DFT results

Cu2HgSnSe2Te2 (C2), Br substituting for Se, 1 in 8 by PET-MAD-S 1.6 (machine-learned potential) → substitution energy 0.13 eV
C14 Laves phase ScTc2 (P63/mmc), neutral Tc vacancy (6-fold site), 36-atom cell by HSE12 → near-Fermi-level density of states (DOS, window half-width ≈ 0.4 eV) 0.618 states/eV per atom
cubic Cs<sub>2</sub>KIrH<sub>6</sub> (cesium potassium iridium hydride) (Fm-3m, cubic), neutral K antisite on the Cs site, 40 atoms/cell by hybrid DFT (HSE06) → calculated widest gap in the density of states around E<sub>F</sub> 3.972 eV, calculated occupied-unoccupied gap 3.972 eV
ZnO (R3m), N substituting for O (site 3 of 4), 25% N by DFT (r2SCAN) (remark: doubtful) → net μ<sub>spin</sub> per cell 0.317 Bohr magnetons, largest on-site spin moment 0.218 Bohr magnetons
monoclinic LaY<sub>4</sub>LuO<sub>9</sub> (lanthanum yttrium lutetium oxide) (Cm, monoclinic) by DFT (r2SCAN) → calculated widest gap in the density of states around E<sub>F</sub> 4.328 eV, calculated occupied-unoccupied gap 4.328 eV
hexagonal Y-Sn compound Y<sub>5</sub>Sn<sub>3</sub> (P6<sub>3</sub>/mcm, hexagonal), Sb-on-Sn substitution, 1 of 12 replaced by BEEF-vdW → near-Fermi-level density of states (DOS, window half-width ≈ 0.4 eV) 0.721 states/eV per atom
trigonal Te (P3<sub>1</sub>21, trigonal), neutral interstitial Te, 27 atoms per supercell, pure elements as reference by MACE-MPA-0 (machine-learned potential) (remark: doubtful: it relaxed to a cell whose proportions differ from the given one's by over 8%) → defect formation energy 1.88 eV
cubic BaCuAs (barium copper arsenide) (P2<sub>1</sub>3, cubic) by HSEsol → calculated bandgap energy 1.38 eV
ZrVGe (I4/mmm), Ti substituting for V, 1 in 10 by DFT-PBEsol → near-Fermi-level density of states (DOS, window half-width ≈ 0.4 eV) 0.645 states/eV per atom
monoclinic BaInGa<sub>2</sub>Ge (barium indium gallium germanide) (C2, monoclinic), (100) face, 7.2 Å slab by DFT (r2SCAN) → workfunction 3.74 eV
tetragonal Ag-Zn-Sn compound Ag<sub>2</sub>Zn<sub>2</sub>Sn (P4/mbm, tetragonal) by DFT (LDA) → near-Fermi-level density of states (DOS, window half-width ≈ 0.4 eV) 0.293 states/eV per atom
trigonal In<sub>2</sub>GaAl<sub>3</sub>P<sub>6</sub> (indium gallium aluminum phosphide) (P3m1, trigonal), Pb-on-In substitution (site 1 of 2), 1 of 6 replaced by DFT (r2SCAN) → substitution energy 1.83 eV
Zr4GaC2 (Cmcm) by DFT-PBEsol → near-Fermi-level density of states (DOS, window half-width ≈ 0.4 eV) 0.515 states/eV per atom
MgHgSe2 (Pna21), Li substituting for Mg, 1 in 8 by DFT (r2SCAN) → a-axis lattice constant 7.440 Å, cell length b 8.460 Å, cell length c 7.028 Å, average distance from the dopant site to its 4 nearest neighbors 2.527 Å, change in average atomic volume -0.747 %
hexagonal Cr-Ir compound CrIr<sub>3</sub> (P6<sub>3</sub>/mmc, hexagonal) by PBEsol+DMFT → calculated bandgap energy 0.00 eV
monoclinic In<sub>2</sub>Ga<sub>3</sub>Al<sub>3</sub>P<sub>8</sub> (indium gallium aluminum phosphide) (Pm, monoclinic), Si-on-Al substitution (site 2 of 3), 1 of 6 replaced by r2SCAN+rVV10 (remark: doubtful: the moment doesn't fit the electron count, so bands are partly filled on this k-mesh) → net μ<sub>spin</sub> per cell 0.546 Bohr magnetons, largest on-site spin moment 0.068 Bohr magnetons
Ag2HgSiSeTe3 (Cm), (010) surface, 13.1 Å film by HISS → calculated bandgap energy 1.76 eV
tetragonal MgNiSi (magnesium nickel silicide) (I4/mmm, tetragonal), Ge-on-Si substitution, 1 of 10 replaced by DFT-PBEsol → near-Fermi-level density of states (DOS, window half-width ≈ 0.4 eV) 0.511 states/eV per atom
monoclinic Co<sub>2</sub>Ge<sub>3</sub>O<sub>8</sub> (C2/m, monoclinic), (110) face, 14.7 Å slab by r2SCAN+rVV10 → largest on-site spin moment 2.602 Bohr magnetons
tetragonal Ga<sub>4</sub>SiGeTe<sub>2</sub> (I-4, tetragonal) by TASK → electron band mass 0.17 m_e
Hf2TiN2O3 (Amm2), neutral O vacancy (site 1 of 4), 48-atom cell, from the pure elements by DFT-PBEsol (remark: doubtful) → defect formation energy 6.26 eV
triclinic Hf<sub>2</sub>W<sub>2</sub>C<sub>3</sub> (hafnium tungsten carbide) (P-1, triclinic) by DFT (r2SCAN) → near-Fermi-level density of states (DOS, window half-width ≈ 0.4 eV) 0.360 states/eV per atom
orthorhombic Ni-Cu compound Ni<sub>3</sub>Cu (Imm2, orthorhombic), (100) face, 7.4 Å slab by PET-OMat-S (machine-learned potential) → surface energy 2.25 J/m2
hexagonal Mn<sub>3</sub>SnGe<sub>2</sub> (manganese tin germanide) (P6/mmm, hexagonal), In-on-Ge substitution, 1 of 12 replaced by DFT-PBEsol → substitution energy 1.19 eV
Zr6PdSn2 (P31m), neutral Sn vacancy, 27-atom cell, from the pure elements by hybrid DFT (HSE06) (remark: doubtful: it includes the strain energy of another functional's geometry) → defect formation energy 4.10 eV
monoclinic Pb<sub>4</sub>SnS<sub>5</sub> (lead tin sulfide) (C2/m, monoclinic), (110) face, 7.8 Å slab by DFT (LDA) → ionization energy 5.05 eV
monoclinic MgAgF<sub>4</sub> (magnesium silver fluoride) (P2<sub>1</sub>/c, monoclinic) by rev-vdW-DF2 → near-Fermi-level density of states (DOS, window half-width ≈ 0.4 eV) 0.315 states/eV per atom
tetragonal Y-Sc-Al compound YScAl<sub>2</sub> (P4/mmm, tetragonal) by HSE03 → calculated bandgap energy 0.00 eV
tetragonal Rh-Pt-In compound Rh<sub>2</sub>PtIn (P4/mmm, tetragonal), neutral Pt antisite on the Rh site, 32 atoms per supercell, pure elements as reference by DFT-PBEsol → defect formation energy -0.26 eV
La3Bi2S (P-3m1), (11-20) surface, 6.7 Å film by HISS → near-Fermi-level density of states (DOS, window half-width ≈ 0.2 eV) 0.319 states/eV per atom
tetragonal V-Mo-Mn compound V<sub>4</sub>MoMn<sub>5</sub> (P4/mmm, tetragonal), (110) face, 6.0 Å slab by r2SCAN+rVV10 (remark: doubtful) → near-Fermi-level density of states (DOS, window half-width ≈ 0.2 eV) 0.896 states/eV per atom, spin polarization P close to the Fermi level -11.63 %, largest on-site spin moment 3.222 Bohr magnetons
tetragonal MoGaO<sub>4</sub> (molybdenum gallium oxide) (I4<sub>1</sub>md, tetragonal) by DFT (r2SCAN) → E<sub>form</sub> -2.03 eV atom⁻¹